Computed values

thermal ALD of CuAl2 on Al/Cu-terminated θ-CuAl2(101) from [CuCl]3, then Al(N(CH3)2)3, then H2, doses: 10 Pa for 2 s then 100 Pa for 10 s then 100 Pa for 10 s, with 5 s purges
functional: a mean-field microkinetic model on rev-vdW-DF2 (worse than guessing on published processes)
remark: this model missed its lab check; growth may be false or begin too cold, as the functionals may put it too far downhill; growth from the precursor alone may be false; saturation is unsure, as dense layers rebuild the surface; unlimited, CVD-like growth from an endless supply of gas, off the film's composition; the amount may depend on the film's assumed reach; the co-reactant alone keeps depositing its own metal
net GPC (Al, 300 °C): 74 atoms/nm²
net GPC (Cu, 300 °C): 62 atoms/nm²
net GPC (Al, 400 °C): 3700 atoms/nm²
net GPC (Cu, 400 °C): 92 atoms/nm²

thermal AB-cycle ALD of Ni2Al3 (A = Ni(PF3)4, B = Al(C2H5)3) on Al-terminated Ni2Al3(10-11), doses: 10 Pa for 2 s then 100 Pa for 10 s, with 5 s purges
functional: a mean-field microkinetic model on RPBE//rev-vdW-DF2 (worse than guessing on published processes)
remark: this model missed its lab check; the cycles deposit an excess of the co-reactant's metal, with solid Al4C3 favoured; the co-reactant alone keeps depositing its own metal; not yet steady
net GPC (Al, 300 °C): 240 atoms/nm²
net GPC (Ni, 300 °C): 0.00 atoms/nm²

thermal ALD of RuAl on Al/Ru-terminated RuAl(110) from Ru(acac)2(CO)2, then Al(CH3)3, doses: 10 Pa for 2 s then 100 Pa for 10 s, with 5 s purges, acac: acetylacetonate
functional: a mean-field microkinetic model on optB88-vdW//rev-vdW-DF2 (worse than guessing on published processes)
remark: this model missed its lab check; the model has no sink for the precursor's carbon, so any that stays limits growth; no growth of RuAl, with solid C favoured; that may be false, as this functional puts deposition too far uphill; not yet steady
net GPC (Al, 100 °C): 0.015 atoms/nm²
net GPC (Ru, 100 °C): 0.00 atoms/nm²
net GPC (Al, 300 °C): 0.00 atoms/nm²
net GPC (Ru, 300 °C): 0.00 atoms/nm²